DFT results

Within HSE06 ΔSCF on r2SCAN+rVV10 geometries, a surface Zn atom (bonded to 4 O; 1.3 Å below the adsorbate-free surface's top heavy atom; one of 2 alike) beside intact adsorbed N2H4 on hydroxylated wurtzite ZnO(0001) (5.6 bridging OH/nm²) (surface coverage 0.92 nm⁻²) (remark: the slab has an unscreened polarization field; the slab's own field lowers the top's lines by roughly 0.2 eV against the substrate's; its calibration, in a metal, may not carry over; a bond of the surface opens) is found to have a binding energy E<sub>b</sub> of the zinc 2p3/2 level with respect to the vacuum level of the surface without adsorbates (calibrated to one measured line) of 1024.66 eV.